hybrid DFT (HSE06) run on orthorhombic zinc silicon nitride, (010) facet, terminated by N over ZnSi, from the bulk band edges finished: electron affinity χ = 2.3 eV
r2SCAN+rVV10 with HSE06 band edges run on BaSrTiS4 (P21/m), S vacancy, site 2e at 0.92 0.25 0.64 (remark: further charges may be stable) finished: unpaired-electron count n_unp at a net charge of +2 = 0.00, unpaired-electron count n_unp at a net charge of +1 = 1, unpaired-electron count n_unp at a net charge of 0 = 0.00
hybrid DFT (HSE06) run on La0.5Gd1.5O3 (P-3m1), random alloy finished: theoretical band gap Eg = 5.5 eV
r2SCAN with HSE06 band edges run on La3AlO6 (Cmc21), interstitial H, in the growth that favours it most finished: formation energy for EF in the middle of the band gap = 0.81 eV
hybrid DFT (HSE06) run on V2Fe3Ge2 (R3m), (01-15) surface, ending in Ge over Fe and V, from the bulk band edges finished: electron affinity χ = 3.8 eV
r2SCAN with HSE06 band edges run on strontium gallate (P21, #4), nitrogen at the oxygen position, 2a (0.43, 0.17, 0.26) finished: PL FWHM (300 K, hole capture, initial charge -1) = 0.60 eV
DFT (r2SCAN) run on bismuth magnesium vanadium oxide BiMgVO5 (P21/c, #14), (010) facet, terminated by O over O, from the bulk band edges finished: ionization energy = 8.2 eV
r2SCAN with HSE06 band edges run on CuSi2P3 (Cc, #9), carbon at the phosphorus position, 4a site at x = 0.12, y = 0.25, z = 0.88, growth conditions giving the lowest defect formation energy finished: formation energy for EF in the middle of the band gap = 1.40 eV